Hf2Ni2Si3 (space group P21/m), neutral Ni interstitial, 28-atom cell by r2SCAN meta-GGA -> greatest distance moved by any host atom 0.355 angstrom
trigonal InSiTe3 (space group P-31m), Ca_In defect, 1 of 6 replaced by optB88-vdW (remark: doubtful: it includes the strain energy of another functional's geometry) -> energy of substitution -2.25 eV
Na5MoNO4 (space group Cmcm), P substituting for N, 1 in 4 by HSE06 hybrid DFT -> a-axis length 9.856 angstrom, length of lattice vector b 5.917 angstrom, unit cell dimension c 10.61 angstrom, ⟨d_NN⟩ at the dopant site 2.207 angstrom, change in average atomic volume 2.464 %
rhombohedral Y2Ga2Se (yttrium gallium selenide) (space group R-3m), (11-20) surface, slab thickness = 8.2 Å by rSCAN (remark: doubtful: it includes the strain energy of another functional's geometry) -> specific surface energy 1.23 J/m²
monoclinic Hf2TaS5Te (space group Cm), atomically thin sheet, thickness 1 layer by r2SCAN+D3(BJ)+SOC -> calculated VBM–CBM gap 0.00 eV
cubic WPd12 intermetallic (space group Im-3), (001) surface, slab thickness = 11.0 Å by vdW-DF3-opt2 -> WF 5.27 eV
tetragonal B4C2SeS (space group I-4) by r2SCAN meta-GGA -> mean atomic volume 9.3 Å3/atom
Pb2SnSTeSe (space group Cm) by DFT-LDA (remark: doubtful: it includes the strain energy of another functional's geometry) -> ΔE_f -0.42 eV atom⁻¹
hexagonal TaCo3 intermetallic (space group P63/mmc), (0001) surface, slab thickness = 8.2 Å by EAM (force field) -> specific surface energy 2.05 J/m²
MgY2AlN (space group P4/mmm) by r2SCAN meta-GGA -> D(E) averaged from about 0.4 eV below to about 0.4 eV above E_F 0.178 states/eV per atom
YScAl2O6 (space group Pmn21) by HSE06 hybrid DFT -> elastic Debye temperature θ_D 791.1 K
rhombohedral Ag3SnSe3 (silver tin selenide) (space group R-3), Ga_Sn defect, 1 of 4 replaced by r2SCAN meta-GGA -> a-axis length 7.281 angstrom, unit cell dimension c 21.53 angstrom, mean distance between the dopant and its 6 nearest neighbours 2.696 angstrom, change in average atomic volume -1.073 %